Calculated properties

thermal atomic layer deposition of Mo on Mo(110) using Mo(C6H6)(CO)3, CH3CH2I and H2, pulsed in that order, doses: 10 Pa for 2 s then 100 Pa for 10 s then 100 Pa for 10 s, with 5 s purges
functional: a mean-field microkinetic model on optB88-vdW//rev-vdW-DF2 (worse than guessing on published processes)
remark: this model missed its lab check; the model has no sink for the precursor's carbon, so any that stays limits growth; no growth of Mo, with solid C favoured; that may be false, as this functional puts deposition too far uphill; the precursor alone deposits more if its residues can form a compound
net Mo deposition per ALD cycle at 400 °C: 0.021 atoms/nm²

thermal ALD of MoSi2 on Si-terminated hexagonal MoSi2(10-11) from Mo((CH3)3CN)2(N(CH3)2)2, then SiH4, doses: 10 Pa for 2 s then 100 Pa for 10 s, with 5 s purges
functional: a mean-field microkinetic model on optB88-vdW//rev-vdW-DF2 (worse than guessing on published processes)
remark: this model missed its lab check; growth from the precursor alone may be false; the model has no sink for the precursor's carbon, so any that stays limits growth; saturation is unsure, as dense layers rebuild the surface; no growth of MoSi2, with solid Si3N4 favoured; that may be false, as this functional puts deposition too far uphill
net Mo deposition per ALD cycle at 100 °C: 0.00 atoms/nm²
net Si deposition per ALD cycle at 100 °C: 0.00 atoms/nm²